Compound, Space group, Theory, Result
La₄SnAsSe₂, "P2/m, No. 10", r2SCAN+rVV10, La 5d orbital occupancy per atom 2.0; La 4f orbital occupancy per atom 0.2; band center ε_4f − E_F of occupied La states -2.02 eV; Sn 5s orbital occupancy per atom 1.3; band center ε_5s − E_F of occupied Sn states -6.83 eV; Sn 5p orbital occupancy per atom 2.9
Y₄ZnIn, "P4/mmm, No. 123", DFT (r2SCAN), spectral reflectance R(λ) at 450 nm 47 %; spectral reflectance R(λ) at 550 nm 48 %; spectral reflectance R(λ) at 633 nm 50 %; spectral reflectance R(λ) at 650 nm 50 %
Cs₃Cd₂InBr₈, "P-3m1, No. 164", r2SCAN+rVV10, average volume per atom 39.9 A^3/atom
C12H18Mn3N4O18, P-1, r2SCAN+U+rVV10, formation energy -0.95 eV/atom
NiRu₄Ga₅, "P4/mmm, No. 123", DFT (r2SCAN), average Bader charge of Ni -0.28 e; average Bader charge of Ru -0.59 e; average Bader charge of Ga 0.53 e
(H₃O)Br·3H₂O, "P2₁, No. 4", r2SCAN+rVV10, O 2p orbital occupancy per atom 5.0; occupied O 2p band center relative to the valence band maximum -4.75 eV; H 1s orbital occupancy per atom 0.4; occupied H 1s band center relative to the valence band maximum -7.49 eV; Br 4p orbital occupancy per atom 5.6; occupied Br 4p band center relative to the valence band maximum -0.57 eV
Sc3Ru4Al, Pmmm, DFT (r2SCAN), spectral extent of optical hyperbolicity 0.00 eV; mean imaginary part of the interband dielectric function from 800 to 2500 nm 35
La₃InGe, "Fmmm, No. 69", DFT (r2SCAN), density of states at the Fermi level 0.67 per eV per atom